Compound; Space group; Case; Functional; Remark; Result
monoclinic HfPtSe2Te2; Cm, no. 8; 2D sheet, 2-layer; r2SCAN+D3(BJ); -; "nearest-neighbor distance averaged over all atoms 2.606 angstrom; thickness excluding van der Waals radii 9.751 angstrom; average layer spacing d_avg 6.352 angstrom"
hexagonal Li2Ba2PSb (11-20) surface; P-6m2, no. 187; 4.7 Å thick film; hybrid DFT (HSE06); -; "nearest-neighbor distance averaged over all atoms 2.708 angstrom; film thickness measured between the outermost atomic centers 2.573 angstrom; minimum interatomic distance 2.424 angstrom"
WSi2C3; -; (010) slab, slab thickness of about 14 Å, indexed in the ordered cell, C atoms nearest the surface replaced with Ge; DFT (PBEsol); -; "nearest-neighbor distance averaged over all atoms 1.965 angstrom; thickness excluding van der Waals radii 15.05 angstrom; first-neighbor distance from a substitutional site to the film's host atoms 2.452 angstrom"
orthorhombic caesium selenide (010) surface; Fdd2, no. 43; 9.6 Å thick film; DFT (PBEsol); -; "nearest-neighbor distance averaged over all atoms 3.476 angstrom; film thickness measured between the outermost atomic centers 7.449 angstrom; minimum interatomic distance 3.471 angstrom"
orthorhombic InRhO3 (100) surface; Pnma, no. 62; 5.4 Å thick film; hybrid DFT (HSE06); -; "nearest-neighbor distance averaged over all atoms 1.992 angstrom; film thickness measured between the outermost atomic centers 4.542 angstrom; minimum interatomic distance 1.918 angstrom"
InTeS; P21/c; (010) surface, 10.4 Å film; DFT (r2SCAN); -; "nearest-neighbor distance averaged over all atoms 2.609 angstrom; film thickness measured between the outermost atomic centers 8.629 angstrom; minimum interatomic distance 2.464 angstrom"
tetragonal Rh4Co (110) surface; I4/m, no. 87; 8.3 Å thick film; DFT (r2SCAN); -; "nearest-neighbor distance averaged over all atoms 2.564 angstrom; film thickness measured between the outermost atomic centers 7.313 angstrom; minimum interatomic distance 2.537 angstrom"
cubic TiMn2Sb (110) surface; Fm-3m, no. 225; 8.5 Å thick film; DFT (PBEsol); doubtful; "nearest-neighbor distance averaged over all atoms 2.530 angstrom; film thickness measured between the outermost atomic centers 6.901 angstrom; minimum interatomic distance 2.507 angstrom"
RuZn2Si; -; (10-10) slab, slab thickness of about 10 Å, indexed in the ordered cell, Ru atoms nearest the surface replaced with Fe; DFT (PBEsol); -; "nearest-neighbor distance averaged over all atoms 2.362 angstrom; thickness excluding van der Waals radii 8.733 angstrom; first-neighbor distance from a substitutional site to the film's host atoms 2.184 angstrom"
MgIn2As2; P63/mmc; (0001) surface, 8.6 Å film; DFT (r2SCAN); -; "nearest-neighbor distance averaged over all atoms 2.737 angstrom; film thickness measured between the outermost atomic centers 5.774 angstrom; minimum interatomic distance 2.723 angstrom"
hexagonal Mg2MnNi3 (10-10) surface; P6_3/mmc, no. 194; 12.7 Å thick film; DFT (PBEsol); -; "nearest-neighbor distance averaged over all atoms 2.481 angstrom; film thickness measured between the outermost atomic centers 11.24 angstrom; minimum interatomic distance 2.305 angstrom"
cubic HfNbMn2 (110) surface; Fm-3m, no. 225; 6.5 Å thick film; DFT (PBEsol); -; "nearest-neighbor distance averaged over all atoms 2.607 angstrom; film thickness measured between the outermost atomic centers 4.635 angstrom; minimum interatomic distance 2.549 angstrom"
tetragonal Ti3InAl2 (110) surface; P4/mmm, no. 123; 8.1 Å thick film; DFT (r2SCAN); -; "nearest-neighbor distance averaged over all atoms 2.800 angstrom; film thickness measured between the outermost atomic centers 6.609 angstrom; minimum interatomic distance 2.739 angstrom"
tetragonal TaNbCrRu (110) surface; P4mm, no. 99; 8.7 Å thick film; DFT (r2SCAN); -; nearest-neighbor distance averaged over all atoms 2.591 angstrom
CoCu4; -; (0001) slab, ~10 Å thick ({111} of the parent cubic lattice), outermost Cu replaced by Ag; DFT (PBEsol); -; "nearest-neighbor distance averaged over all atoms 2.495 angstrom; thickness excluding van der Waals radii 8.789 angstrom; first-neighbor distance from a substitutional site to the film's host atoms 2.760 angstrom"
orthorhombic Pd8AuIn2 (001) surface; Immm, no. 71; 6.0 Å thick film; DFT (r2SCAN); -; "nearest-neighbor distance averaged over all atoms 2.698 angstrom; film thickness measured between the outermost atomic centers 4.644 angstrom; minimum interatomic distance 2.659 angstrom"
monoclinic Co2Pt (100) surface; C2/m, no. 12; 11.6 Å thick film; DFT (PBEsol); -; "nearest-neighbor distance averaged over all atoms 2.492 angstrom; film thickness measured between the outermost atomic centers 10.15 angstrom; minimum interatomic distance 2.434 angstrom"
orthorhombic Zr2CrN3 (010) surface; Immm, no. 71; 9.0 Å thick film; DFT (PBEsol); -; "nearest-neighbor distance averaged over all atoms 2.141 angstrom; film thickness measured between the outermost atomic centers 6.918 angstrom; minimum interatomic distance 2.106 angstrom"
tetragonal SrRuIrSi2 (100) surface; I-4m2, no. 119; 6.2 Å thick film; DFT (r2SCAN); -; "nearest-neighbor distance averaged over all atoms 2.529 angstrom; film thickness measured between the outermost atomic centers 4.685 angstrom; minimum interatomic distance 2.322 angstrom"
orthorhombic SrRu2Ge2 (010) surface; Fddd, no. 70; 7.8 Å thick film; DFT (r2SCAN); -; "nearest-neighbor distance averaged over all atoms 2.547 angstrom; film thickness measured between the outermost atomic centers 6.315 angstrom; minimum interatomic distance 2.372 angstrom"
orthorhombic CrIrCo2 (010) surface; Cmcm, no. 63; 8.8 Å thick film; DFT (PBEsol); doubtful; "nearest-neighbor distance averaged over all atoms 2.439 angstrom; film thickness measured between the outermost atomic centers 7.190 angstrom; minimum interatomic distance 2.416 angstrom"
KNaSmNbO5; P4/nmm; (100) surface, 11.3 Å film; DFT (PBEsol); -; "nearest-neighbor distance averaged over all atoms 2.080 angstrom; film thickness measured between the outermost atomic centers 12.02 angstrom; minimum interatomic distance 1.820 angstrom"
tetragonal Sr2MgZn (110) surface; P4/mmm, no. 123; 8.2 Å thick film; DFT (r2SCAN); -; "nearest-neighbor distance averaged over all atoms 3.344 angstrom; film thickness measured between the outermost atomic centers 5.628 angstrom; minimum interatomic distance 3.197 angstrom"
tetragonal IrCo (001) surface; I4_1/amd, no. 141; 3.7 Å thick film; DFT (PBEsol); -; "nearest-neighbor distance averaged over all atoms 2.432 angstrom; film thickness measured between the outermost atomic centers 1.744 angstrom; minimum interatomic distance 2.405 angstrom"